compound, symmetry, case, theory, remark, net spin moment [Bohr magnetons per atom]
EuCa, P4/mmm, -, DFT-PBE, not the ground state, 3.8
Co2SiO4, Fd-3m, "+3% biaxial strain in the (001) plane, other dimensions held", DFT (LDA), -, 0.9
NbW3CrN5, P3m1, -, DFT (r2SCAN), -, 0.2
LiAsCr4O8, I-4m2, -0.5% isotropic strain within the (001) plane, DFT-PBEsol, -, 0.0